{"compound": "TiB₂", "space_group": "P6/mmm", "system": "interstitial Ge (Geᵢ) diffusion", "method": "optB86b-vdW on r2SCAN geometries", "remark": "not checked against measurements", "migration energy in the (001) plane [eV]": 3.51, "E_m (3D), upper bound [eV]": 3.75, "ΔE (true interstitial − most stable form, on a host atom's site) [eV]": 2.78, "direct interstitial hopping barrier (no intermediate substitutional configuration) [eV]": 0.73}
{"compound": "a free-standing (011) film of 5 cation layers cut from polar orthorhombic (Pmn21) HfO2", "system": "indexed on a 3.4 × 5.1 × 3.8 Å cell, at -3% biaxial strain, bare, faces named by its polarization as cut", "method": "r2SCAN on r2SCAN+rVV10 geometries", "remark": "not checked against measurements; the film left that phase as it relaxed, and what it became depends on the search", "slab excess energy over the equally strained bulk, divided by the combined area of both faces [J m-2]": 0.789, "excess energy over the strain-free bulk monoclinic polymorph (P21/c) [meV per cation]": 420.4, "vacuum level of the positively polarized surface relative to the negatively polarized surface [eV]": 0.00}
{"compound": "amorphous Ga2O3", "system": "Ga atom (bonded to 4 O; 3.02 Å from the defect) at an O vacancy (charge +2; the missing O was bonded to 3 Ga; nearest metals Ga at 2.2 Å, Ga at 2.5 Å, Ga at 2.5 Å, Ga at 3.0 Å and Ga at 3.6 Å)", "method": "LAK on r2SCAN geometries", "remark": "such values missed their lab check; a learned potential made the glass", "gallium-71 quadrupolar coupling C_Q [MHz]": -14.4}
{"compound": "diamond cubic Si", "space_group": "Fd-3m", "system": "Pd on Si's site", "experiment": "Si (Fd-3m): defect level above the valence band = 0.08 eV (for Pd, double donor, substitutional)", "method": "G0W0 from r2SCAN + r2SCAN relaxation energies", "remark": "less sure for a partly filled d or f shell; a charge may not be stable; not converged with the cell's size; not checked against measurements", "ε(2+/+) − E_v [eV]": -0.03}
{"compound": "diffusion of carbon along the Σ5 (310)[001] symmetrical tilt grain boundary in body-centered cubic tungsten", "method": "RPBE", "remark": "the same calculation in r2SCAN missed its lab check", "energy of the segregated solute minus that at its most stable site in bulk W [eV]": -2.59}
{"compound": "ZrC", "space_group": "Fm3̄m", "system": "Pd diffusing by the vacancy mechanism, on the C sublattice, in a pair with one C vacancy", "method": "r2SCAN", "Bader charge on Pd at the saddle point [e]": -1.05, "local magnetic moment on Pd in the transition state [μ_B]": 0, "saddle-point relaxation volume [Å^3]": 21.4, "closest Pd-C contact in the saddle-point configuration [angstrom]": 2.18, "closest Pd-Zr contact in the saddle-point configuration [angstrom]": 2.52}
{"compound": "reaction MoCp(CO)2(NO)* → Mo(CO)2(NO)* + (Cp)* on Mo(321) precovered with 6.6 CO per nm²", "system": "1.67 nm² of surface per periodic cell", "method": "RPBE//rev-vdW-DF2", "remark": "the layer rearranges into a higher form than its reference, and a lower one may exist; only an estimate, as no saddle converged", "activation energy from the adsorbed reactant [eV]": 3.57, "transition-state energy referenced to the vapor-phase reactant [eV]": 2.06}
{"compound": "Be-for-Ru substitution in amorphous Ru₇₂B₂₈", "system": "average over sites", "method": "r2SCAN", "remark": "a learned potential made the glass", "local magnetic moment of Be [μ_B]": 0, "distance between Be and the closest atom [angstrom]": 2.15}
{"compound": "amorphous In-Ga-Zn-O (In:Ga:Zn = 1:3:6)", "system": "In atom (bonded to 5 O; 3.32 Å from the defect) at an O vacancy holding one H (charge +1; as H on metal; the missing O was bonded to 3 In and 1 Zn; nearest metals In at 2.2 Å, In at 2.5 Å, Zn at 2.5 Å, In at 2.5 Å and In at 3.0 Å)", "method": "r2SCAN", "remark": "not checked against measurements; a learned potential made the glass; without the cell's charged background, about 0.2 eV higher per unit of positive charge; with the core hole its sign may differ", "In 1s binding energy shift in the initial-state approximation, relative to the In mean in the pristine film [eV]": 0.01, "initial-state ΔBE(In 1s) vs. the same atom without the defect [eV]": 0.13}
{"compound": "C", "space_group": "Fd-3m", "system": "S on C's site next to interstitial H, charge 0, spin 1/2, about Cs symmetry, nucleus: S with 1 H at 1.28 Å and 4 C at 1.71 to 1.78 Å, part of the defect and with the most spin", "method": "DD-PBE0 on HSE06 geometries", "quadrupole coupling constant (QCC) eQV_zz/h for sulfur-33 [MHz]": -9.30, "∫(ρ↑ − ρ↓) dV over the atom's Voronoi cell [electrons]": 0.306}
{"compound": "reaction Ir(cod)(Cp)* → Ir(Cp)* + cod* on Ir(111) precovered with 5.6 NH per nm²", "system": "1.61 nm² cell, cod: 1,5-cyclooctadiene", "method": "RPBE//rev-vdW-DF2", "remark": "the layer has a lower arrangement that the search missed; the search may have missed a lower arrangement of the layer; DFT didn't follow the whole path; the reactant is unbound in this method, so this means little", "activation energy from the adsorbed reactant [eV]": 2.10}
{"compound": "Sn-doped α-Ga₂O₃ (space group R-3c), 1.56% Sn on the Ga sublattice, 6.5×10²⁰ cm⁻³", "system": "periodically repeated neutral dopants, lattice constants fixed at the undoped r2SCAN values, no SOC", "method": "LAK on r2SCAN geometries", "remark": "not checked against measurements", "rms electron–impurity matrix element times supercell volume at momentum transfer 0.59 Å⁻¹, 1.04 eV from the band edge [eV Å³]": 99}